Calculated properties

r2SCAN+rVV10 predicts that sodium monosulfide [P-62m] has a density of 2.09 g/cm³ and a cohesive energy of 3.02 eV/atom. When Na2S (C1, Fm-3m) is measured, the density is 1.856 g/cm³. When Na2S (antifluorite, Fm-3m) is measured, the cohesive energy is 207.4 kcal/mol, or 2.998 eV per atom.

DFT-PBE predicts that Bi1 Zr3 [I-4] has a magnetic moment of 0.00 μB per atom.